Simulation summary

formula  symmetry  case  theory  remark  result
Cd5SSeTe3  R3m  (11-20) surface, 4.4 Å film  DFT (PBEsol)  -  surface energy 0.2 J/m²
MgNbRuAl  F-43m, #216  -  TASK  -  mean electron mass 0.30 electron masses
W  Pm-3n, #223  substitutional Lu dopant (Lu_W) (12-fold site), 1 in 32  HISS  -  density of states within about 0.4 eV of the Fermi level 0.372 states/eV per atom
Mg14ZrAl  Amm2, #38  -  hybrid DFT (HSE06)  -  density of states within about 0.4 eV of the Fermi level 0.414 states/eV per atom
MoCr4Pt  F-43m, #216  neutral antisite Mo on the Pt sublattice (Mo_Pt), 24-atom cell, from the pure elements  r2SCAN+SOC  -  defect formation energy 0.7 eV
KSnFI2  P21/m  sheet, 2 layers  HISS  -  electron affinity 2.6 eV
Mo4SeS2Te5  Cm  -  rev-vdW-DF2  doubtful  mean electron mass 0.60 electron masses
NbW2AlN4  P3m1, #156  -  hybrid DFT (HSE06)  -  density of states within about 0.2 eV of the Fermi level 0.253 states/eV per atom